First-principles data

Task: estimate the r2SCAN result for a Zn atom (bonded to 4 O; 3.36 Å from the defect) at an O vacancy (charge 0; the missing O was bonded to 1 Ga and 2 Zn; nearest metals Ga at 1.5 Å, Zn at 1.7 Å, Zn at 2.2 Å, Zn at 3.1 Å and Zn at 3.2 Å) in amorphous In-Ga-Zn oxide (In:Ga:Zn = 1:1:4) (remark: not checked against measurements; a learned potential made the glass; with the core hole its sign may differ).
Answer: initial-state Zn 1s core-level binding energy shift relative to the Zn average in the defect-free film -0.03 eV and Zn 1s binding energy shift in the initial-state approximation, relative to the same atom without the defect -0.01 eV

Q: What does HSE06 at r2SCAN's lattice give for a P-for-Te substitution in sphalerite-type CdTe (-1 charge state, Td symmetry)?
A: The mean P–Cd distance over 4 neighbors of the defect P atom in a 64-site cell with one k-point is 2.517 Å.

Q: What does RPBE give for Zr diffusion along the coincidence interface of Cu(111) with Ti(0001) (4:3 surface unit cells, twist angle 30°, in-plane strain in Ti of -0.6% and -0.6%) (remark: the same calculation in r2SCAN missed its lab check; an idealized interface; may depend on the cell's width)?
A: The [-101] diffusion activation energy, migration plus any defect formation is 1.05 eV, the [1-21] diffusion activation energy, migration plus any defect formation is 1.05 eV, the minimum activation energy over directions, referenced to bulk diffusion is -0.33 eV and the activation energy in the easiest direction minus the bulk value, plus the segregation energy is -0.49 eV.

Task: estimate the DD-RSH-CAM result for a Ta interstitial defect in AlGaSb2 [P-4m2, tetragonal] (atomically ordered alloy) (remark: a lower state may be missing; this method missed its lab check on levels).
Answer: emission FWHM at 300 K for electron capture in charge state +2 0.17 eV

Q: What does r2SCAN give for interstitial O in amorphous In-Ga-O with an In/Ga atomic ratio of 1/2 (at the position where it settles into a peroxide moiety at charge 0, one O bridging Ga atoms at 1.91 and 1.94 Å, the other bridging Ga atoms at 1.99 and 2.03 Å) (remark: a learned potential made the glass; not checked against measurements, and a related check on crystals missed; a single hole may be bound too weakly; one site in one model; includes a lasting rearrangement of the glass)?
A: The (0/-1) level's depth below the conduction band minimum is 0.75 eV and the (0/-1) level relative to the valence band maximum is 1.11 eV.

Task: estimate the harmonic transition-state theory on optB88-vdW//rev-vdW-DF2 result for the elementary step (CH3)3CNH2* ⟶ CH3C(CH2)(CH3)NH2* + H* on a Ru(0001) surface precovered with trimethylenemethane, C(CH2)3, at 2.9 nm⁻² (1.02 nm² cell, tmm: trimethylenemethane) (remark: the same calculation in rev-vdW-DF2 missed its lab check on clean surfaces' barriers; may be too fast, as any rise to the separated fragments isn't counted).
Answer: log10 k_fwd (s⁻¹) at 200 °C -1.1, log10 k_fwd (s⁻¹) at 300 °C 0.9, log10 k_fwd (s⁻¹) at 400 °C 2.2 and log10 of the unblocked reaction probability per gas-surface encounter at 300 °C (no blocking by the layer) -11.1

Task: estimate the r2SCAN with semicore states result for an O atom (bonded to 2 Ga and 1 Zn at 1.82 to 1.98 Å) (the higher in coupling of 2 such) in amorphous In-Ga-Zn-O (In:Ga:Zn = 1:4:1) (pristine, quenched model 3) (remark: such values missed their lab check; a learned potential made the glass).
Answer: ¹⁷O C_Q 5.47 MHz

Task: estimate the r2SCAN+rVV10 result for the reaction O-SiHMe2* + O3 → O-SiMe2(OOOH)* (oxidant's insertion; following O-H* + SiH2Me2 → O-SiHMe2* + H2; the grafted Si is bonded to one O of the surface) on SiO2(101) surface (α-cristobalite) bearing 4.9 OH/nm² as single silanols (1.63 nm² surface cell).
Answer: ZPE shift of the forward reaction barrier, from the adsorbed state -0.06 eV, ΔE_ZPE of the TS with respect to the separated reactants -0.03 eV, zero-point correction to E_ads before reaction 0.03 eV and zero-point vibrational energy (ZPVE) correction to the reaction energy of the product relative to the separated reactants 0.18 eV

Task: estimate the HSE06 result for Ru on Ti's site in rutile TiO2 [P42/mnm] (charge +3, spin 1/2, about Cs symmetry, nucleus: O with 1 Ru at 1.84 Å and 2 Ti at 2.11 to 2.14 Å, 1.84 Å from the atom with the most spin, mean of 4 alike).
Answer: smallest-magnitude principal value of the ¹⁷O hyperfine tensor 7.29 MHz, ¹⁷O principal hyperfine coupling constant (middle by magnitude) 22.8 MHz, ¹⁷O HFC principal value Aii (greatest in magnitude) -35.7 MHz and core-polarization contribution to the ¹⁷O isotropic hyperfine coupling constant 6.46 MHz

Task: estimate the r2SCAN ΔSCF on r2SCAN+rVV10 geometries result for a C atom (in a molecule with no bond to the surface; bonded to 3 C) of intact adsorbed benzaldehyde on hydroxyl-terminated α-Al2O3(0001) at a bridging OH coverage of 15.3 nm⁻² (surface coverage 0.73 nm⁻²) (remark: not checked against measurements; less sure, as electrons probably drifted into a level that the hole pulls down).
Answer: core-level C 1s binding-energy shift (relative to C bonded to 3 C in gaseous benzaldehyde) -1.05 eV and final-state (screening) part of the C 1s shift (relative to C bonded to 3 C in gaseous benzaldehyde) -0.90 eV

Q: What does optB88-vdW//rev-vdW-DF2 give for MoBr4(g) + (10/3) SiH3N(CH3)2(g) ⟶ MoSi2(s) + (4/3) SiHBr3(g) + (10/3) CH3NCH2(g) + 6 H2(g) (remark: this method missed its lab check, putting depositions too far uphill)?
A: The E_elec(products) − E_elec(reactants) is 1.55 eV, the reaction free energy at 200 °C with each gas at 1 bar is -2.68 eV, the reaction free energy at 300 °C with each gas at 1 bar is -3.41 eV and the reaction free energy at 400 °C with each gas at 1 bar is -4.14 eV.

Task: estimate the RPBE on rescaled rev-vdW-DF2 geometries result for Zr in place of one Ta atom 3.3 Å below the Si-terminated TaSi2(10-12) surface (remark: the same calculation in rev-vdW-DF2 missed its lab check on pure metals).
Answer: energy to replace one tantalum atom with zirconium using the elemental solids as reservoirs -0.11 eV and segregation energy relative to the equivalent site 4.2 Å below the surface (negative if this site is favored) -0.07 eV

Q: What does PBEsol on HSE06 geometries give for the Li–Mg complex (Li_Zn–Mg_Zn) in ZnGaInO4 [P2/m, monoclinic] (Ga and Zn ordered in rows, charge 0, spin 1/2, about C1 symmetry, nucleus: Ga with 5 O at 1.87 to 2.11 Å, 1.91 Å from the atom with the most spin) (remark: the sign means little, as η is near 1)?
A: The ⁶⁹Ga quadrupolar coupling constant CQ is -8.69 MHz.

Q: What does PBEsol on HSE06 geometries give for the Zn–vacancy complex (Zn_Al–V_Al) in wurtzite AlN [P63mc, hexagonal] (charge state -1, total spin 3/2, point group approx. Cs)?
A: The sum of Al atomic spin populations is 0.07 electrons, the sum of N atomic spin populations is 2.90 electrons and the sum of Zn atomic spin populations is 0.03 electrons.

Task: estimate the PBEsol result for a lone Zn ad-atom on Mo(100) (remark: the same calculation in r2SCAN+rVV10 missed its lab check on metal adatoms).
Answer: adsorption energy relative to the free atom (negative = bound) -2.391 eV

Q: What does r2SCAN give for an H atom (of a hydroxyl; nearest O at 0.966 and 2.19 Å; its O has Ga at 1.99 Å (which has 5 O), Ga at 2.01 Å (5 O)) at interstitial H (charge -1; as a hydroxyl; nearest metals Ga at 2.5 Å, Ga at 2.5 Å, Ga at 2.6 Å, Ga at 3.0 Å and Ga at 3.1 Å) in amorphous Ga-Zn-O with Ga:Zn = 2:1 (remark: such values missed their lab check, which had only other elements; a learned potential made the glass; metals trap two of the electrons; includes a lasting rearrangement of the glass)?
A: The C_Q (e²qQ/h) of ²H is 0.295 MHz and the asymmetry parameter η of the electric field gradient tensor is 0.01.

Task: estimate the PBEsol on HSE06 geometries result for the Al–La complex (Al_Hf–La_Zr) in ZrHfO4 [Pc, monoclinic] (polar orthorhombic phase, Hf and Zr in alternate (001) planes, charge -1, spin 1/2, about C1 symmetry, nucleus: La with 8 O at 2.32 to 2.75 Å, part of the defect, 2.5 Å from the atom with the most spin) (remark: this charge is never the stable one; the isotropic part lacks core polarization).
Answer: ¹³⁹La isotropic hyperfine coupling constant 29.1 MHz and lanthanum-139 axial hyperfine parameter b (with A∥ = a + 2b) 19.8 MHz

Q: What does transition-state theory with Eckart tunneling on CCSD(T)//ωB97X-D3(BJ) give for the gas-phase addition WO2Cl2 + HBr → WO(OH)BrCl2 (remark: not checked against measurements; part of the path wasn't followed, so the barrier may be higher; may be far slower at low pressure; its basis overbinds saddles with such heavy atoms, so the barrier is probably too low)?
A: The log10 of the high-pressure-limit rate constant (cm³ molecule⁻¹ s⁻¹) at 100 °C is -18.9, the log10 of the high-pressure-limit rate constant (cm³ molecule⁻¹ s⁻¹) at 200 °C is -17.8, the log10 of the high-pressure-limit rate constant (cm³ molecule⁻¹ s⁻¹) at 300 °C is -17.1 and the log10 of the high-pressure-limit rate constant (cm³ molecule⁻¹ s⁻¹) at 400 °C is -16.5.

Task: estimate the r2SCAN molecular dynamics result for one impact of a neutral 25 eV Xe atom on clean TiN(100) (perpendicular impact aimed 1.08 Å off the topmost N and 1.12 Å off Ti 0.2 Å under the top, slab held at 0 K, depths counted downward from the highest host atom, negative above it) (remark: one trajectory, not a mean).
Answer: potential energy gain after 292.7 fs 4.78 eV

Q: What does r2SCAN+rVV10 give for the RhAl/Ga0.67Sc0.33N/RhAl stack in short circuit ((0001)-oriented wurtzite film, Rh-terminated (001) electrodes) (8-cation-layer monodomain film, minority cations ordered in zigzag chains, sharp interfaces, CsCl-structure RhAl electrodes strained to the film lattice) (remark: not checked against measurements)?
A: The Pz(film center)/Pz(bulk) is 98 %.

Task: estimate the HISS result for a Fe-for-La substitution in hexagonal La2O3 (total magnetization (μB): 6 for q = +1, 5 for q = 0) (remark: such values missed their lab check).
Answer: Eem for electron capture at q = +1 (vertical, if radiative) 3.41 eV and vertical photoionization energy for electron emission from charge state 0 5.78 eV

Task: estimate the r2SCAN result for an In atom (neighbours O at 2.08, 2.12, 2.14, 2.17 and 2.26 Å; nearest metal Zn at 2.92 Å; 2.4 Å from the defect) at an O vacancy (charge +2; the missing O was bonded to 4 In; nearest metals In at 2.1 Å, In at 2.4 Å, In at 2.4 Å, In at 2.7 Å and In at 3.6 Å) in amorphous In-Ga-Zn-O (In:Ga:Zn = 10:1:1) (remark: not checked against measurements; a learned potential made the glass; without the cell's charged background, about 0.2 eV higher per unit of positive charge; with the core hole its sign may differ).
Answer: initial-state In 1s core-level binding energy shift relative to the In average in the defect-free film 0.23 eV and In 1s binding energy shift in the initial-state approximation, relative to the same atom without the defect 0.65 eV

Q: What does transition-state theory on HSE06//r2SCAN+rVV10 with r2SCAN+rVV10's prefactor give for a single In adatom on bare monoclinic ZrO2(-111) (remark: the same calculation in r2SCAN+rVV10 missed its lab check on barriers)?
A: The hop frequency per pathway in the second easiest direction at 25 °C is 1.9e+07 s⁻¹, the hop frequency per pathway in the second easiest direction at 100 °C is 2.2e+08 s⁻¹, the hop frequency per pathway in the second easiest direction at 250 °C is 3.6e+09 s⁻¹ and the hop frequency per pathway in the second easiest direction at 400 °C is 1.7e+10 s⁻¹.

Task: estimate the HSE06 at r2SCAN's lattice result for the C–Cl complex (C_Si–Cl_C) in 4H-SiC (4H polytype, charge 0, Cs symmetry, atom: the defect's C, with 3 C as neighbours).
Answer: highest single-atom vibrational wavenumber with all other atoms frozen 769 1/cm